DFT results

1. Cu2ScLuO2Se2 (P4mm, No. 99), -4.5% uniaxial strain along [110]: DFT (PBEsol) calculated E_g 1.2 eV
2. VNbBr6 (P-31m, No. 162): MS0 (remark: doubtful: it includes the strain energy of another functional's geometry) formation energy -1.1 eV per atom